DFT results

When Zn2LiNi2Ca (P-3m1, No. 164) is calculated with r2SCAN meta-GGA, the DOS within ~0.2 eV of EF is 0.459 states/eV per atom. We ran rVV10 on SnHgSe (Cmme, No. 67) and found that its DOS within ~0.2 eV of EF is 0.119 states/eV per atom, its arithmetic mean of the Voigt and Reuss shear moduli is 11.47 GPa, its Young's modulus E in the Hill approximation is 30.63 GPa, its ν_VRH is 0.336, its polycrystalline longitudinal sound velocity is 2.450 km/s and its speed of sound (shear waves, polycrystal) is 1.219 km/s.